DFT results

When Ta4Co4AlGe3 (P-43m) is calculated with r2SCAN meta-GGA, the density is 10.91 g/cm³, the energy above competing phases is 99 meV/atom, the cohesive energy is 5.87 eV/atom and the states at Fermi level is 0.84 per eV per atom.

We ran r2SCAN meta-GGA on Ga2SiAs (P-4m2) and found that its density is 4.51 g/cm³, its energy above competing phases is 164 meV/atom, its cohesive energy is 3.37 eV/atom and its states at Fermi level is 0.30 per eV per atom.

When ScHfN2 (P4/nmm) is calculated with r2SCAN meta-GGA, the density is 9.12 g/cm³, the energy above competing phases is 18 meV/atom, the cohesive energy is 7.08 eV/atom and the states at Fermi level is 0.22 per eV per atom.

We ran r2SCAN meta-GGA on SrPd3Ag2 (P6/mmm) and found that its density is 8.79 g/cm³, its energy above competing phases is 16 meV/atom, its cohesive energy is 3.67 eV/atom and its states at Fermi level is 0.35 per eV per atom.

We ran GGA-PBEsol on rhombohedral ThSn₆Ru₄Te₆ (No. 148) and found that its density is 8.46 g/cm³, its energy above competing phases is 296 meV/atom and its states at Fermi level is 0.44 per eV per atom.

When hexagonal ScNi₂Si (No. 194) is calculated with r2SCAN meta-GGA, the density is 5.81 g/cm³, the energy above competing phases is 39 meV/atom, the cohesive energy is 5.24 eV/atom and the states at Fermi level is 0.50 per eV per atom.

We ran r²SCAN+rVV10 on tetragonal CdIn₂SnAs₄ (No. 82) and found that its density is 5.63 g/cm³, its energy above competing phases is 7 meV/atom and its cohesive energy is 3.06 eV/atom.

When monoclinic Y₇O₆F₉ (No. 13) is calculated with r2SCAN meta-GGA, the density is 5.09 g/cm³, the energy above competing phases is 14 meV/atom and the cohesive energy is 6.68 eV/atom.

When rhombohedral Li₂MgGe₂Te₄ (No. 166) is calculated with r²SCAN+rVV10, the density is 5.09 g/cm³ and the cohesive energy is 3.13 eV/atom.

When monoclinic MgCu₆Zn₅ (No. 12) is calculated with r2SCAN meta-GGA, the density is 7.92 g/cm³, the energy above competing phases is 31 meV/atom, the cohesive energy is 2.80 eV/atom and the states at Fermi level is 0.23 per eV per atom.

We ran r²SCAN+U on trigonal Pt₂HfO₆ (No. 162) and found that its density is 10.78 g/cm³.

Experimentally, MnF3 (C2/c) has a cohesive energy of 4.12 eV per atom (heats of formation). Experimentally, MnF3 (triclinic, distorted rhombohedral, P-1) has a density of 3.66 g/cm³ (powder, X-ray diffraction). We ran r2SCAN meta-GGA on rhombohedral MnF₃ (No. 167) and found that its density is 3.44 g/cm³, its energy above competing phases is -82 meV/atom and its cohesive energy is 4.31 eV/atom.

Measurements on Si (Fd-3m) find a density of 2.33 g/cm³ (bulk) and a cohesive energy of 4.66 eV per atom (diamond, 0 K). We ran r2SCAN meta-GGA on c-Si and found that its density is 2.31 g/cm³, its energy above competing phases is 0 meV/atom and its cohesive energy is 4.67 eV/atom.

We ran r2SCAN meta-GGA on rhombohedral Ti₉B₂N₈ (No. 166) and found that its density is 5.29 g/cm³, its energy above competing phases is 15 meV/atom, its cohesive energy is 6.68 eV/atom and its states at Fermi level is 0.38 per eV per atom.

When monoclinic ZrNbWO₆(AsO₄) (No. 3) is calculated with r²SCAN+rVV10, the density is 5.39 g/cm³, the energy above competing phases is 99 meV/atom and the cohesive energy is 6.22 eV/atom.

We ran r2SCAN meta-GGA on trigonal Cs₂TlIBr₂ (No. 164) and found that its density is 4.42 g/cm³, its energy above competing phases is 30 meV/atom and its cohesive energy is 2.80 eV/atom.

We ran r2SCAN meta-GGA on ZrSn2O6 (P42/mnm) and found that its density is 6.33 g/cm³, its energy above competing phases is 47 meV/atom and its cohesive energy is 5.70 eV/atom.

When CuAlF5 (C2/c) is calculated with r²SCAN+U+rVV10, the density is 4.00 g/cm³ and the energy above competing phases is 28 meV/atom.

When monoclinic Mn₂FeO₃ (No. 12) is calculated with r²SCAN+U, the density is 5.51 g/cm³ and the energy above competing phases is 15 meV/atom.

When triclinic Ta₃V₅O₂₀ (No. 1) is calculated with r²SCAN+U, the density is 4.13 g/cm³ and the energy above competing phases is 19 meV/atom.

When hexagonal Ba₃PbO (No. 194) is calculated with r2SCAN meta-GGA, the density is 6.29 g/cm³, the energy above competing phases is 29 meV/atom and the cohesive energy is 3.92 eV/atom.

In the lab, SiSeS (phase not stated) shows a density of 2.67 g/cm³ (orthorhombic, shock-synthesised, X-ray density). We ran r2SCAN meta-GGA on tetragonal SiSeS (No. 122) and found that its density is 1.58 g/cm³, its energy above competing phases is 21 meV/atom and its cohesive energy is 4.00 eV/atom.

When cubic GaCr₂Te₄ (No. 227) is calculated with r2SCAN meta-GGA, the density is 5.91 g/cm³, the energy above competing phases is 28 meV/atom, the cohesive energy is 3.13 eV/atom and the states at Fermi level is 0.30 per eV per atom.

When tetragonal Sr₅Hf₂Ta₁₁Fe₈Ru₄Sb₁₃S₅ (No. 115) is calculated with r2SCAN meta-GGA, the density is 9.17 g/cm³, the energy above competing phases is 33 meV/atom, the cohesive energy is 5.31 eV/atom and the states at Fermi level is 0.03 per eV per atom.